Calculated properties

[PBEsol] β-Si3N4(0001) with 6.0 NH2 and 6.0 NH per nm², band of the Si-H stretch of SiH bonded to two Cl and N (one mode per cell) at the reacting site after the step N-H* + SiHCl3 → N-SiHCl2* + HCl, 1.5 nm² cell (remark: the product may have lower forms): average bond length for the stretching mode = 1.488 Å